monoclinic Co₃NiSi₈ in C2/m, no. 12
functional: PBEsol
d_min(Co–first shell): 2.286 Å
longest Co–neighbour distance in the first coordination sphere: 2.314 Å

Pd2PtCo3O6 in C2/m
functional: PBEsol
d_min(Co–first shell): 1.881 Å
longest Co–neighbour distance in the first coordination sphere: 1.893 Å

monoclinic CoAl in Cm, no. 8
functional: PBEsol
d_min(Co–first shell): 2.405 Å
longest Co–neighbour distance in the first coordination sphere: 2.871 Å

monoclinic FeCoB₂ in P2₁/m, no. 11
functional: PBEsol
d_min(Co–first shell): 2.093 Å
longest Co–neighbour distance in the first coordination sphere: 2.115 Å

AuCoAs in P-62m, at 5 GPa
functional: PBEsol
remark: doubtful
d_min(Co–first shell): 2.548 Å

monoclinic Fe₃CoS₂Se₂ in Pm, no. 6
functional: PBEsol
d_min(Co–first shell): 2.195 Å
longest Co–neighbour distance in the first coordination sphere: 2.618 Å

monoclinic Fe₂CoNiB₄ in Pm, no. 6
functional: PBEsol
d_min(Co–first shell): 2.074 Å
longest Co–neighbour distance in the first coordination sphere: 2.118 Å